First-principles data

Compound & Symmetry & Case & Theory & Result \\
\hline
Pb4CdTe3Se2 & C2/m & - & mBJ & average electron effective mass 0.21 m_0 \\
Cd5 S3 Te2 & R3m & - & PET-OMAD-S (machine-learned potential) & lowest zone-centre optic mode frequency (negative when imaginary) 21.76 cm^-1; lattice thermal conductivity (κ$_{xx}$ + κ$_{yy}$ + κ$_{zz}$)/3 at 300 K 2.493 W m⁻¹ K⁻¹; κ$_L$ (⊥ c, 300 K) 2.777 W m⁻¹ K⁻¹; mean κ$_{lat}$ of the monoisotopic crystal at T = 300 K 2.533 W m⁻¹ K⁻¹ \\
Ga7P2As4Sb & R3m & - & DFT (PBEsol) & ΔH$_f$ -0.28 eV atom⁻¹ \\
Ag4 B1 C1 & P4/mmm & - & HSE06 hybrid DFT & V/N 14.7 Å3/atom \\
Be1 Mg3 S2 Se1 Te1 & Cm & - & r2SCAN meta-GGA & V/N 23.7 Å3/atom \\
S2 Se2 Sn1 V1 & P$\bar{3}$m1 & - & HSE06+D3(BJ) & VRH shear modulus G 20.99 GPa; Young's modulus (Voigt–Reuss–Hill average) 55.18 GPa; C$_{11}$ 119.2 GPa; C$_{12}$ 68.79 GPa; C$_{13}$ 24.69 GPa; C$_{33}$ 46.27 GPa \\
rhombohedral graphite (C) & R-3m & -1.2% biaxial strain in the (0001) plane & DFT-LDA & total energy per atom referenced to zero strain 10.54 meV atom⁻¹; mean in-plane stress σ$_∥$ (positive = tensile) -16.70 GPa \\
As1 Mg2 P1 Sr1 & P3m1 & - & HSE06 hybrid DFT & calculated direct gap E$_g$,dir 2.643 eV; direction-averaged hole mass m$_h$ (harmonic mean) 0.313 m_0; VRH shear modulus G 41.36 GPa; Young's modulus (Voigt–Reuss–Hill average) 99.22 GPa; C$_{11}$ 110.9 GPa; C$_{12}$ 32.61 GPa \\